First-principles data

Crystal & Functional & Remark & Log10 of the forward rate constant in s⁻¹ (200 °C) & Log10 of the forward rate constant in s⁻¹ (300 °C) & Log10 of the forward rate constant in s⁻¹ (400 °C) & Log10 of the backward rate constant in s⁻¹ (300 °C, per site at unit coverages) \\
\hline
reaction Sc(cyclo[CCHCHCHCH])(Cp)* → Sc(Cp)* + cyclo[CCHCHCHCH]* on Sc/Si-terminated ScSi(010) (axes c < a < b) & harmonic transition-state theory on optB88-vdW//rev-vdW-DF2 & the same calculation in rev-vdW-DF2 missed its lab check on barriers; a much lower path may exist; no saddle, and the path may rise further & -8.9 & -4.9 & -2.1 & 7.9 \\